Computed values

1. Zr2NbN3 (space group P-3m1): PBEsol+DMFT largest lasting moment of a d shell in the paramagnet 0.083 μB, largest instantaneous moment of a d shell 1.603 μB, mass enhancement of the quasiparticles 1.053
2. CoPd7 (space group I4/mmm): PBEsol+DMFT largest lasting moment of a d shell in the paramagnet 1.935 μB, largest instantaneous moment of a d shell 2.023 μB
3. CrMn2Ni (space group P4/mmm): PBEsol+DMFT largest lasting moment of a d shell in the paramagnet 3.423 μB, largest instantaneous moment of a d shell 3.613 μB
4. TiMoSi2 (space group Pmm2): PBEsol+DMFT largest lasting moment of a d shell in the paramagnet 0.091 μB, largest instantaneous moment of a d shell 1.725 μB, mass enhancement of the quasiparticles 1.103
5. V3S4Se2 (space group P3m1): PBEsol+DMFT largest lasting moment of a d shell in the paramagnet 0.538 μB, largest instantaneous moment of a d shell 1.886 μB, mass enhancement of the quasiparticles 1.509
6. Co3AlNi2 (space group P3m1): PBEsol+DMFT largest lasting moment of a d shell in the paramagnet 0.934 μB, largest instantaneous moment of a d shell 1.664 μB, mass enhancement of the quasiparticles 2.179
7. YNi4Sn (space group Cmmm): PBEsol+DMFT largest lasting moment of a d shell in the paramagnet 0.092 μB, largest instantaneous moment of a d shell 1.006 μB, mass enhancement of the quasiparticles 1.435
8. A15 Ti3Sb: PBEsol+DMFT largest lasting moment of a d shell in the paramagnet 0.329 μB, largest instantaneous moment of a d shell 1.702 μB, mass enhancement of the quasiparticles 1.304
9. HfZrCoNi (space group Amm2), ε_biax = -2% in the (001) plane: PBEsol+DMFT largest lasting moment of a d shell in the paramagnet 0.109 μB, largest instantaneous moment of a d shell 1.425 μB, mass enhancement of the quasiparticles 1.118
10. TaNbW2C3 (space group R3m): PBEsol+DMFT largest lasting moment of a d shell in the paramagnet 0.026 μB, largest instantaneous moment of a d shell 1.687 μB, mass enhancement of the quasiparticles 1.015
11. Sc2NiGa (space group P4/mmm): PBEsol+DMFT largest lasting moment of a d shell in the paramagnet 0.098 μB, largest instantaneous moment of a d shell 1.033 μB, mass enhancement of the quasiparticles 1.137
12. chromium monogermanide (space group P213), (001) biaxial strain, ε∥ = +1.5%, ε⊥ = 0: PBEsol+DMFT largest lasting moment of a d shell in the paramagnet 1.502 μB, largest instantaneous moment of a d shell 2.513 μB, mass enhancement of the quasiparticles 2.981
13. TaNiSi (space group F-43m), under 15 GPa: PBEsol+DMFT largest lasting moment of a d shell in the paramagnet 0.021 μB, largest instantaneous moment of a d shell 1.029 μB, mass enhancement of the quasiparticles 1.050
14. InTiGa2 (space group P4/mmm): PBEsol+DMFT largest lasting moment of a d shell in the paramagnet 0.173 μB, largest instantaneous moment of a d shell 1.658 μB, mass enhancement of the quasiparticles 1.145
15. SrMnCuP2 (space group I-4m2): PBEsol+DMFT (remark: not the ground state) largest lasting moment of a d shell in the paramagnet 2.666 μB, largest instantaneous moment of a d shell 3.044 μB
16. CoMgSb (space group F-43m): PBEsol+DMFT largest lasting moment of a d shell in the paramagnet 0.326 μB, largest instantaneous moment of a d shell 1.350 μB, mass enhancement of the quasiparticles 1.540
17. TiAuAl (space group F-43m): PBEsol+DMFT largest lasting moment of a d shell in the paramagnet 0.070 μB, largest instantaneous moment of a d shell 1.638 μB
18. NaNbS2 (space group P-6m2): PBEsol+DMFT largest lasting moment of a d shell in the paramagnet 0.000 μB, largest instantaneous moment of a d shell 1.657 μB
19. WRuCoNi (space group Pmmm), ε_biax = +1% in the (001) plane: PBEsol+DMFT largest lasting moment of a d shell in the paramagnet 0.418 μB, largest instantaneous moment of a d shell 1.509 μB, mass enhancement of the quasiparticles 1.558
20. PtNiTe4 (space group P2/m): PBEsol+DMFT largest lasting moment of a d shell in the paramagnet 0.039 μB, largest instantaneous moment of a d shell 0.757 μB, mass enhancement of the quasiparticles 1.024
21. Nb4Ru3Mo2 (space group P-3m1): PBEsol+DMFT largest lasting moment of a d shell in the paramagnet 0.168 μB, largest instantaneous moment of a d shell 1.728 μB, mass enhancement of the quasiparticles 1.150
22. TiV2Co6Sn3 (space group Immm): PBEsol+DMFT largest lasting moment of a d shell in the paramagnet 0.708 μB, largest instantaneous moment of a d shell 1.984 μB, mass enhancement of the quasiparticles 2.118
23. LiNbIrIn (space group F-43m): PBEsol+DMFT largest lasting moment of a d shell in the paramagnet 0.000 μB, largest instantaneous moment of a d shell 1.732 μB
24. Fe2O5 (space group C2/m), using the Ru2O5 cell parameters: PBEsol+DMFT largest lasting moment of a d shell in the paramagnet 2.847 μB, largest instantaneous moment of a d shell 3.158 μB
25. Rb2MnI4 (space group I4/mmm), ε_biax = -0.75% in the (001) plane: PBEsol+DMFT largest lasting moment of a d shell in the paramagnet 4.857 μB, largest instantaneous moment of a d shell 4.871 μB
26. MnPbAl2 (space group I4/mmm): PBEsol+DMFT largest lasting moment of a d shell in the paramagnet 3.342 μB, largest instantaneous moment of a d shell 3.514 μB
27. infinite-layer SrCuO2 (space group P4/mmm), +2.25% uniaxial strain along [100], other dimensions held: PBEsol+DMFT largest lasting moment of a d shell in the paramagnet 0.139 μB, largest instantaneous moment of a d shell 0.735 μB, mass enhancement of the quasiparticles 1.490
28. MoMnIrSi (space group Imm2): PBEsol+DMFT largest lasting moment of a d shell in the paramagnet 2.693 μB, largest instantaneous moment of a d shell 3.029 μB
29. V4GeTe8 (space group F-43m): PBEsol+DMFT largest lasting moment of a d shell in the paramagnet 1.223 μB, largest instantaneous moment of a d shell 2.227 μB, mass enhancement of the quasiparticles 2.667
30. FeCoNi4 (space group Pmm2): PBEsol+DMFT largest lasting moment of a d shell in the paramagnet 2.329 μB, largest instantaneous moment of a d shell 2.643 μB
31. WMoO4 (space group Cmmm): PBEsol+DMFT largest lasting moment of a d shell in the paramagnet 0.235 μB, largest instantaneous moment of a d shell 1.688 μB, mass enhancement of the quasiparticles 1.185
32. Y2MnRu3Si4 (space group C222): PBEsol+DMFT largest lasting moment of a d shell in the paramagnet 2.540 μB, largest instantaneous moment of a d shell 2.953 μB